Computed values

GaAlS2Se (Cm), neutral Al vacancy, 30-atom cell | DFT (PBEsol) (remark: doubtful: the moment doesn't fit the electron count, so bands are partly filled on this k-mesh) | total spin moment ms of the cell 0.555 μB | maximum local spin moment 0.097 μB
MgPd5Al4 (P4/mmm) | PET-MAD-S 1.6 (machine-learned potential) | min. optical phonon freq. at Γ (imag. as negative) 60.86 cm⁻¹
Cr3WMo2C6 (P3m1) | HSE03 | density of electronic states g(E) within roughly 0.4 eV on either side of the Fermi level 0.223 states/eV per atom
MgHgZn2Te4 (P3m1) | HSE06 hybrid DFT | formation enthalpy -0.62 eV/atom
CaMgY2, (110) film, about 8 Å thick (on the ordered crystal's own axes), with Na for the outermost Ca | HSE06 hybrid DFT | work function φ 3.16 eV
MgIn8 (I4/mmm) | PET-OMAD-S (machine-learned potential) (remark: doubtful: it relaxed to a cell whose proportions differ from the given one's by over 8%; without LO-TO splitting) | highest optical phonon frequency at Γ 148 cm⁻¹
Cd3HgSe4 (Pmc21) | vdW-DF-cx (remark: doubtful: it includes the strain energy of another functional's geometry) | formation enthalpy -0.42 eV/atom
In4Ga3As7 (Cm), mercury substitutional on indium (HgIn) (site 3 of 4), 1 in 12 | DFT-LDA (remark: doubtful: it includes the strain energy of another functional's geometry) | substitution energy E_sub 1.00 eV
CaZnSn(10-10) slab (P63mc), 16.0 Å film | DFT (PBEsol) | density of electronic states g(E) within roughly 0.2 eV on either side of the Fermi level 0.396 states/eV per atom
C14 TiCr2(10-10) slab, 12.5 Å film | DFT-LDA (remark: doubtful: it includes the strain energy of another functional's geometry) | surface energy γ 3.29 J m-2
MgZn2-type HfMn2, vanadium substitutional on hafnium, 1 in 12 | r2SCAN+rVV10 (remark: doubtful: the cells may be in different spin or electronic states, so their differences needn't come from the stated change) | substitution energy E_sub 0.50 eV
NbIr2Cu (I4/mmm) | PET-OMat-S (machine-learned potential) | formation enthalpy -0.36 eV/atom
TiCuGeSi (P4/nmm), neutral Si-on-Cu antisite, 32-atom cell | DFT (PBEsol) | density of electronic states g(E) within roughly 0.4 eV on either side of the Fermi level 0.308 states/eV per atom
ZrGeSSe3 (Cmc21), sheet, 2 layers | rev-vdW-DF2 | ionization potential 5.15 eV
B19 WIr(110) slab (Pmma), 3.5 Å film | r2SCAN meta-GGA | average distance from each atom to its closest neighbor 2.424 angstrom | film thickness measured between the outermost atomic centers 2.189 angstrom | shortest interatomic distance 2.351 angstrom
GeTe (R-3m) | DFT-LDA | density of electronic states g(E) within roughly 0.4 eV on either side of the Fermi level 0.115 states/eV per atom
TiAu4(101) slab (I4/m), 16.9 Å film | r2SCAN meta-GGA | density of electronic states g(E) within roughly 0.2 eV on either side of the Fermi level 0.462 states/eV per atom
Cd5STe4 (Cm) | r2SCAN meta-GGA | formation enthalpy -0.60 eV/atom
TiRhAs(10-10) slab (P-62m), 16.7 Å film | PET-OMAD-S (machine-learned potential) | surface energy γ 1.96 J m-2
Ti2MoNi (P4/mmm) | SevenNet-l3i5 (machine-learned potential) | bulk elastic modulus 176 GPa
Ba2Sr3Al5Sn (P-6m2), cadmium substitutional on aluminum (CdAl) (3-fold site), 1 in 20 | r2SCAN+SOC (remark: doubtful) | density of electronic states g(E) within roughly 0.4 eV on either side of the Fermi level 0.345 states/eV per atom
Ca2ScCu9(100) slab (C2/m), 4.1 Å film | MACE-MPA-0 (machine-learned potential) | surface energy γ 0.92 J m-2
Ti3Ta2NbRu6 (Fmm2), hafnium substitutional on titanium (HfTi) (site 3 of 3), 1 in 6 | HSE06 hybrid DFT (remark: doubtful: it includes the strain energy of another functional's geometry) | substitution energy E_sub 0.24 eV
Heusler TiRu2Sn (Fm-3m) | PET-MAD-S 1.6 (machine-learned potential) | average volume per atom 15.3 Å³ per atom
Ti2MnF9 (P-3m1) | DFT (PBEsol) | density of electronic states g(E) within roughly 0.4 eV on either side of the Fermi level 0.434 states/eV per atom | spin polarization near EF 72.34 % | maximum local spin moment 4.292 μB
CdHfF6, (001) film, about 8 Å thick, with Cl for the outermost F | optPBE-vdW | computed minimum direct energy gap 3.570 eV
epsilon-InSe (P-6m2) | DFT-LDA | computed HOMO-LUMO gap 0.153 eV
MgCdHgS3, (010) film, about 8 Å thick ({100} on the underlying tetragonal axes) | HSE06 hybrid DFT | computed electronic band gap 2.52 eV
Ni2Al5, (001) film, about 10 Å thick, with Ga for the outermost Al | DFT (PBEsol) | work function φ 4.59 eV
La3IrNi2Zn3(10-10) slab (P-62m), 6.2 Å film | vdW-DF-cx (remark: doubtful: it includes the strain energy of another functional's geometry) | surface energy γ 1.64 J m-2
Sc5Rh2Au (Fmmm), neutral scandium antisite on the rhodium site (ScRh), 32-atom cell | r2SCAN+SOC | density of electronic states g(E) within roughly 0.4 eV on either side of the Fermi level 0.972 states/eV per atom
TiRh4Zn2Al (P4/mmm), tantalum substitutional on titanium (TaTi), 1 in 4 | rMS-RPBEl | density of electronic states g(E) within roughly 0.4 eV on either side of the Fermi level 0.218 states/eV per atom